Calculated properties

[r²SCAN+rVV10] ZrCp(NMe2)3 adsorbed on amorphous InGaZnO4 with 6.9 OH per nm², not dissociated, surface concentration 0.86E14 cm-2 (remark: one small patch, and a learned potential made the glass; the surface is metastable, as it has a lower form; at best metastable, as a reacted form is lower in r2SCAN+rVV10): shortest N(adsorbate)-Ga(surface) bond length = 2.07 Å, shortest Zr(adsorbate)-O(surface) bond length = 2.12 Å, O-H(surf)···N hydrogen bond length (shortest, H···N) = 2.10 Å, largest Δd(Zr-N) on adsorption = 0.289 Å, largest Δd(Zr-C) on adsorption = 0.054 Å, largest Δd(C-N) on adsorption = 0.027 Å
[transition-state theory on rev-vdW-DF2//r²SCAN+rVV10] clean (110) facet of W, reaction SiMe2(nOct)(NMe2) → SiC11H26N* + CH3* (SiMe2(nOct)(NMe2) = (dimethylamino)dimethyl(octyl)silane), 1.48 nm² slab cell, gas phase at 10 Pa (remark: this method missed its lab check on sticking probabilities; crowded by its periodic images; with estimated vibrations): log10(k/s⁻¹) from the adsorbed state at 250 °C = 5.8
[r²SCAN+rVV10] tetragonal (P42/nmc) HfO2 with Al on 12.5% of the cation sites and F on 6.25% of the anion sites, stress-free, one quasi-random Hf28Al4O60F4 cell (remark: the tetragonal cell is distorted, and is tetragonal only on average; the cell is held, and may deform if free): effective polar phonon wavenumber = 226 cm^-1
[RPBE on r²SCAN+rVV10 geometries] single Cs atom on free-standing pristine h-BN monolayer (remark: the same calculation in r2SCAN+rVV10 missed its lab check): maximum binding energy over all sites, relative to the free atom (positive = bound) = -0.10 eV, relative energy of the permeation transition state (reference: isolated atom) = 12.82 eV
[rev-vdW-DF2] SiCl2F on Si-terminated TaSi2(10-12) (remark: this method missed its lab check): E_f (vs. HF(g), SiH4(g), HCl(g), H2(g)) = -3.66 eV
[r2SCAN meta-GGA] silicon carbide (P6_3mc, hexagonal), substitutional B on the C site at the Si core of the basal 30° Shockley partial dislocation, 4H polytype, Burgers vector 1/3⟨1-100⟩, line along ⟨11-20⟩, glide plane (0001), core structure: glide set, with its core atoms paired along the line, one defect per 12.3 Å of line (remark: this method missed its lab check in Si): binding energy to the dislocation in charge state -1 (positive = attractive) = 0.53 eV, binding energy to the dislocation in charge state +1 (positive = attractive) = 2.15 eV, binding energy to the dislocation in charge state 0 (positive = attractive) = 1.05 eV
[HSE06 on r²SCAN geometries] amorphous 1:1:4 indium-gallium-zinc oxide, O atom (of those within 4 Å) whose 1s level changes most at an O vacancy (charge +2) (remark: such values missed their lab check; a learned potential made the glass; some sites include a lasting rearrangement of the glass): unsigned ¹⁷O QCC (C_Q), avg. of 16 sites = 3.38 MHz, ¹⁷O NMR quadrupolar coupling magnitude abs(C_Q), lowest of 16 sites = 1.02 MHz, maximum magnitude of the ¹⁷O quadrupolar coupling constant C_Q over 16 sites = 5.96 MHz, standard deviation (1σ) of the magnitude of the ¹⁷O quadrupolar coupling constant C_Q over 16 sites = 1.74 MHz, size of the quadrupole coupling C_Q of ¹⁷O (mean over the 4 sites where it's bonded to 1 In, 1 Ga and 1 Zn) = 5.27 MHz, size of the quadrupole coupling C_Q of ¹⁷O (mean over the 3 sites where it's bonded to 4 Zn) = 1.29 MHz
[r²SCAN on r²SCAN+rVV10 geometries] Sc_Al + O_N complex at the (11-20)-plane 180° domain wall in wurtzite AlN, armchair IDB, q = +1, defect sites (0.333, 0.667, 0) and (0.333, 0.667, -0.5) in the nonpolar reference cell, 1 complex per 107 Å² of boundary (remark: not checked against measurements; uncorrected for its images' field, which can attract the wall): defect–domain-wall binding energy (positive = attractive) = 0.062 eV, defect energy offset between the two domains, magnitude = 0.298 eV